{"formula": "aqueous-phase reaction of H3PO4, aided by H3O⁺, with the silicon nitride model compound Si(NH2)3-NHSiH3 to break the Si–N bond", "case": "associative route in 1 M pre-associated etchant with 3 extra explicit solvent waters", "xc": "PBE0-D3(BJ)/SMD//B3LYP-D4", "remark": "this method missed its lab check", "ΔG(separated reactants → reactant complex) at 25 °C [kJ/mol]": -48.1, "ΔG of TS1 for Si-O bond formation at 25 °C with respect to the separate reactants [kJ/mol]": -26.5, "G(TS3, Si-O forming) − G(separated reactants) at 25 °C [kJ/mol]": -73.6}
{"formula": "thermal atomic layer deposition of Ni on Ni(111) using Ni(iPr-dad)2 followed by O3 and then H2", "case": "doses: 10 Pa for 2 s then 100 Pa for 10 s then 100 Pa for 10 s, with 5 s purges, iPr-dad: 1,4-diisopropyl-1,4-diazabutadiene", "xc": "a mean-field microkinetic model on RPBE//rev-vdW-DF2 (worse than guessing on published processes)", "remark": "this model missed its lab check; the model has no sink for the precursor's carbon, so any that stays limits growth; no growth of Ni; that may be false, as this functional puts deposition too far uphill", "net growth per cycle (GPC) of Ni at 100 °C [atoms/nm²]": 0.00, "net growth per cycle (GPC) of Ni at 200 °C [atoms/nm²]": 0.00, "net growth per cycle (GPC) of Ni at 300 °C [atoms/nm²]": 0.00, "net growth per cycle (GPC) of Ni at 400 °C [atoms/nm²]": 0.00}
{"formula": "non-crystalline In-Ga oxide of metal composition In:Ga = 2:1", "case": "O atom (bonded to 2 In and 1 Ga; 3.37 Å from the defect) at an O vacancy holding two H (charge 0; as two H on metals; the missing O was bonded to 2 In and 2 Ga; nearest metals Ga at 2.0 Å, Ga at 2.0 Å, In at 2.6 Å, In at 2.6 Å and Ga at 3.5 Å)", "xc": "HSE06 on r²SCAN geometries", "remark": "such values missed their lab check; a learned potential made the glass", "¹⁷O quadrupole coupling C_Q (eQV_zz/h) [MHz]": 5.28}
{"formula": "non-crystalline Ga-Zn oxide of metal composition Ga:Zn = 1:5", "case": "Ga atom (neighbours O at 1.81, 1.82, 1.86 and 1.87 Å; nearest metal Zn at 2.91 Å), no defects, quench #6", "xc": "HSE06 ΔSCF on r²SCAN geometries", "remark": "not checked against measurements; a learned potential made the glass", "Ga 2p BE shift vs. mean Ga BE of the defect-free film [eV]": -0.15}
{"formula": "bare Cu(100)", "case": "Si atom (bonded to 2 N and 2 C) of intact adsorbed SiMe2(NMe2)2, coverage 0.99 per nm²", "xc": "r²SCAN ΔSCF on r²SCAN+rVV10 geometries", "remark": "not checked against measurements", "initial-state part of the Si 2p3/2 shift (relative to Si bonded to 2 N and 2 C in gaseous SiMe2(NMe2)2, after adding the adsorbate-free surface's work function) [eV]": 2.38}
{"formula": "monoclinic HfO2(-111), bare before 0.8 nm⁻² of HBr was added", "case": "recoil ejection of H from the surface, H coordinated to 1 O of the surface, topmost atom 0.39 Å higher, H kicked straight out along the normal, lateral cell area 1.31 nm², 0 K", "xc": "PBEsol on r²SCAN geometries", "remark": "not checked against measurements", "E_removal (neutral H to infinite separation, unrelaxed) [eV]": 5.29}
{"formula": "reaction H2O2* → 2 OH* on Rh(111) precovered with 1.3 hfac per nm²", "case": "1.57 nm² cell, hfac: hexafluoroacetylacetonate", "xc": "r²SCAN+rVV10//rev-vdW-DF2", "remark": "the same calculation in rev-vdW-DF2 missed its lab check on clean surfaces' barriers; the saddle is mainly another motion than the bond's breaking; the slab's lower magnetic state isn't used", "reverse activation energy relative to the separately adsorbed products [eV]": 3.05}
{"formula": "amorphous In-Ga-Zn oxide (In:Ga:Zn = 3:1:1)", "case": "O atom (bonded to 2 In and 1 Ga at 1.85 to 2.12 Å), defect-free, quenched sample 6", "xc": "LAK on r²SCAN geometries", "remark": "such values missed their lab check; a learned potential made the glass", "¹⁷O quadrupole coupling C_Q (eQV_zz/h) [MHz]": 4.79}
{"formula": "aqueous cleavage of the Ge-Si bond of GeH2-Si on an edge of a ten-atom cage cut from silicon and capped with H, as on a (100) face, with Si elsewhere (a cluster model of SiGe) by HF2⁻", "case": "direct mechanism with no adduct intermediate, 3 additional explicit waters, etchant concentration 1 mol/L", "xc": "ωB97M-V/SMD//B3LYP-D4", "remark": "this method missed its lab check; the change with temperature is unreliable; ωB97M-V's barriers for Ge and SiGe are far above those from measured etch rates", "overall free-energy barrier ΔG‡ (80 °C, largest climb from the reactants or any earlier minimum) [kJ/mol]": 164.3, "log10 of the per-bond transition state theory rate in s⁻¹ at 80 °C in 1 M etchant": -11.4}
{"formula": "gas-phase ligand exchange PtH2(MeCp)(CH3) + SiH4 → PtH3(MeCp) + SiH3CH3", "xc": "ωB97X-D3(BJ)", "activation entropy at 298 K and 1 bar relative to the separated reactants on the singlet surface [J/(mol K)]": -150.5, "ΔE_ZPE (singlet TS minus separated reactants) [kJ/mol]": 3.1}
{"formula": "W_Si in Ti5Si3(0001) (top surface layer, Si/Ti-terminated)", "xc": "BEEF-vdW on rescaled rev-vdW-DF2 geometries", "remark": "the same calculation in rev-vdW-DF2 missed its lab check on pure metals", "substitutional formation energy E_form (W supplied by solid tungsten, Si removed to solid silicon) [eV]": 3.09}
{"formula": "isolated Co atom dissolved in a-SiOₓ of composition x = 1.5", "case": "charge state 0, averaged over the lowest-energy site in each cell", "xc": "r²SCAN", "remark": "this method missed its lab check; the glass is a bond-switching model", "nearest-neighbor distance of Co [Å]": 2.13}
{"formula": "the third transition state in the aqueous cleavage of the Si-N bond of Si(NH2)3-NH2 (a cluster model of silicon nitride) by OH⁻", "case": "2 further explicit waters, etchant at 1 mol/L, associative path; at this point: Si-N breaks", "xc": "ωB97M-V/SMD//B3LYP-D4", "Si-N Wiberg bond order (bond to the leaving group)": 0.13, "IAO-derived charge of the silicon center [e]": 1.78, "IAO charge on the leaving N [e]": -0.86}
{"formula": "gaseous B(CH3)2(N(CH3)2)", "xc": "ωB97X-D3(BJ)", "magnitude of the dipole moment [D]": 1.20}
{"formula": "H interstitial in 1:1:1 (In:Ga:Mg) amorphous In-Ga-Mg oxide", "case": "independent structural model 4 with 154 atoms", "xc": "r²SCAN + transition-state theory", "remark": "a learned potential made the glass; the activation energy is too high, to judge by measurements on In-Ga-Zn oxides", "log10(D [cm²/s]) (q = +1, T = 100 °C)": -19.6, "log10(D [cm²/s]) (q = +1, T = 200 °C)": -15.6, "log10(D [cm²/s]) (q = +1, T = 300 °C)": -13.0, "log10(D [cm²/s]) (q = +1, T = 400 °C)": -11.1}
{"formula": "gas-phase conversion of SiBr3NH2 to SiBr2(NH2)2 via protonolysis by NH3 with release of HBr", "xc": "ωB97X-D3(BJ)", "reacting Si-Br bond length in reactant 1 [Å]": 2.19, "BO_Mayer(Si–Br) of the reacting bond in reactant 1": 1.21, "Hirshfeld charge of Si in the first reactant [e]": 0.32, "length of the hydrogen–nitrogen bond that reacts in the second reactant [Å]": 1.01, "Mayer bond order (MBO) of the reactive H–N bond in the second reactant": 1.00}
{"formula": "H-decorated B_C near the interface of SiO2 on 4H-SiC(11-20)", "case": "depth 2.2 Å in 4H-SiC, interface 1", "xc": "HISS", "remark": "one site in one model; one charge is only metastable; the passivant doesn't stay bonded at the defect; the same calculation in HSE06 missed its lab check", "defect level (-1/-2) above E_V of 4H-SiC [eV]": 3.87}
{"formula": "a single Ir adatom at a B step (with a triangular microfacet) of Ag(111)", "xc": "transition-state theory on RPBE with r²SCAN+rVV10's prefactor", "remark": "the same calculation in r2SCAN+rVV10 missed its lab check on barriers; the adatom is metastable, as it's lower once it enters or rearranges the surface; functionals disagree on its spin", "single-path rate of terrace migration by hopping at 25 °C [s⁻¹]": 3.2e+10}
{"formula": "fluorinated α-Al2O3(0001), with 15.3 F per nm²", "case": "reaction Al(OiPr)3* → Al vacancy + Al(OiPr)3(g) at a top Al atom (originally bonded to 3 O and 3 F), 1.37 nm² cell", "xc": "RPBE//r²SCAN+rVV10", "remark": "not checked against measurements; a state may be metastable", "energy cost of releasing the etch product from the surface into the gas phase [eV]": -1.11}
{"formula": "C migration toward the Al-terminated (110) face of Al3Ta from below", "case": "initial state: most stable subsurface site down to 2.15 Å, final state: most stable surface site, 1.4 C atoms nm⁻²", "xc": "BEEF-vdW on rescaled rev-vdW-DF2 geometries", "remark": "not checked against measurements", "zero-point-exclusive overall barrier height [eV]": 1.76}
{"formula": "ordered inverse spinel SnZn2O4", "sg": "P4_122", "case": "Na replacing Zn (Na(Zn)), 4a site, CN = 6 (O), d_avg = 2.12 Å", "xc": "DD-RSH-CAM", "distance between Na and its nearest neighbor O in the +1 charge state [Å]": 2.22, "Δr(Na) from the lattice site, q = +1 [Å]": 0.11, "distance between Na and its nearest neighbor O in the 0 charge state [Å]": 2.20, "Δr(Na) from the lattice site, q = 0 [Å]": 0.10, "distance between Na and its nearest neighbor O in the -1 charge state [Å]": 2.22, "Δr(Na) from the lattice site, q = -1 [Å]": 0.03}
{"formula": "Ge DB (Si3≡Ge•) near the relaxed-Si0.75Ge0.25(001)/SiO2 interface", "case": "0.5 Å into the Si0.75Ge0.25 from interface 2, total charge 0, reaction: Ge• + NH3 → Ge-NH2 + H", "xc": "r²SCAN+rVV10", "remark": "one path at one site in one model; the bonds that change differ from those named; the released atom ends up bonded, not free; the products have a lower arrangement; not checked against measurements", "final-state energy on the reaction path, measured from the unreacted neutral dangling bond and isolated NH3 [eV]": 0.95}
{"formula": "clean GaAs(111)B-(2×2) surface", "case": "reaction P2(g) → P2* (adsorption of a growth species), surface supercell of 1.66 nm²", "xc": "r²SCAN+rVV10", "remark": "not checked against measurements; a bond of the slab itself opens", "reaction energy for adsorption (negative if exothermic) [eV]": -0.94}
{"formula": "non-crystalline In-Zn oxide of metal composition In:Zn = 2:1", "case": "O atom (bonded to 4 In; to 3 In and 1 Zn without the defect; 2.11 Å from the defect) at an O vacancy holding one H (charge -1; as H on metal; the missing O was bonded to 2 In and 2 Zn; nearest metals Zn at 2.1 Å, Zn at 2.2 Å, In at 2.5 Å, In at 2.5 Å and In at 3.2 Å)", "xc": "r²SCAN", "remark": "not checked against measurements; a learned potential made the glass; the structure isn't a minimum in HSE06; it may ionize in a larger cell; metals trap two of the electrons, and in HSE06 such forms are almost never as stable as charge +1; includes a lasting rearrangement of the glass; without the cell's charged background, about 0.2 eV higher per unit of positive charge; with the core hole its sign may differ", "initial-state O 1s core-level binding energy shift relative to the O average in the defect-free film [eV]": 0.17, "ΔE_B(O 1s, initial state) with respect to the same site in the defect-free cell [eV]": 0.56}